According to vdW-DF2, a (110)-oriented Nb$_{2}$V$_{2}$C$_{3}$ surface (space group C2/m, #12) (8.7 Å film) has a N(E) within ~0.2 eV of E$_{F}$ of 0.642 states/eV per atom.

At the DFT (PBEsol) level, a (010)-oriented Ti$_{3}$MoSi$_{4}$ surface (space group Cmc2$_{1}$, #36) (9.9 Å film) shows a N(E) within ~0.2 eV of E$_{F}$ of 0.752 states/eV per atom.

According to HISS, a (0001)-oriented PdAg$_{3}$ surface (space group P6$_{3}$/mmc, #194) (11.6 Å film) (remark: doubtful) has a N(E) within ~0.2 eV of E$_{F}$ of 0.221 states/eV per atom.

According to DFT-LDA, a (11$\bar{2}$0)-oriented Sc$_{3}$Zr surface (space group P$\bar{6}$m2, #187) (8.1 Å film) has a N(E) within ~0.2 eV of E$_{F}$ of 1.872 states/eV per atom.

At the MGGAC level, a sheet of Nb2CSe2 (space group R-3m) (3 layers) shows a N(E) within ~0.2 eV of E$_{F}$ of 0.235 states/eV per atom.

At the DFT (PBEsol) level, NbCo (space group Pnma, #62) shows a N(E) within ~0.2 eV of E$_{F}$ of 0.706 states/eV per atom.

At the DFT (PBEsol) level, the (101) surface of Ga2SnBi2 (space group I4/mmm) (7.5 Å film) (remark: doubtful) shows a N(E) within ~0.2 eV of E$_{F}$ of 0.462 states/eV per atom.

At the DFT (r2SCAN) level, a (100)-oriented Hf$_{2}$Sn surface (space group I4/mcm, #140) (13.6 Å film) (remark: doubtful) shows a N(E) within ~0.2 eV of E$_{F}$ of 0.532 states/eV per atom.

At the DFT-LDA level, the (010) surface of Y6BiSe5 (space group C2/m) (6.1 Å film) shows a N(E) within ~0.2 eV of E$_{F}$ of 0.673 states/eV per atom.

According to DFT (PBEsol), the (110) surface of CrMn2Ni (space group Fm-3m) (8.0 Å film) (remark: doubtful) has a N(E) within ~0.2 eV of E$_{F}$ of 0.863 states/eV per atom, a degree of spin polarisation around E$_{F}$ of -8.85 % and a maximum site-projected spin moment of 3.234 μ_B.

At the DFT (r2SCAN) level, a (110) film of tin arsenide (SnAs) (about 12 Å thick, with Al for the outermost Sn) (remark: doubtful) shows a N(E) within ~0.2 eV of E$_{F}$ of 0.366 states/eV per atom.

At the DFT (r2SCAN) level, a (110)-oriented MgMo$_{4}$Ir$_{5}$ surface (space group P4/mmm, #123) (7.8 Å film) (remark: doubtful) shows a N(E) within ~0.2 eV of E$_{F}$ of 0.846 states/eV per atom.